Computed values

[r2SCAN+rVV10] Y2Si2O7 in the amorphous state, reaction Y-O + NH3 → Y-NH2 + H-O of one molecule with one Y-O bond, at one 2.3 Å bond picked as typical, with the attacked Y bonded to 7 O, and the leaving O to 1 Si and 3 Y at angles of 98°, 105° and 129° to the bond, before the molecule comes (remark: a learned potential made the glass): Bader charge on the attacked Y atom = 2.29 e, AIM charge on the departing oxygen atom = -1.56 e